DFT results

According to HSEsol, the Bi2MgSn(110) surface (I-42d, No. 122) (7.1 Å film) has an ionization energy of 4.76 eV.

At the DFT-HSE06 level, the Ba4CuPdZn2(11-20) surface (P-6m2, No. 187) (8.9 Å film) shows an E_vac − E_F of 2.49 eV.